Simulation summary

- Mn-Co-Ga compound MnCoGa in I4mm: a learned potential, harmonic, on a structure that the potential relaxed and DFT didn't minimum optical mode frequency at Γ from a machine-learning force field (MLFF, imaginary modes negative) 197 cm-1, MLIP highest zone-center phonon frequency without the non-analytical correction 264 cm-1, lowest cell-doubling zone-boundary phonon frequency (MLIP, imaginary modes shown as negative) 94 cm-1, MLIP minimum phonon frequency ω_min (negative if imaginary, otherwise 0) 0 cm-1, highest phonon wavenumber calculated with a machine-learning force field 282 cm-1, first moment of the normalised phonon DOS from a machine-learned potential 183 cm-1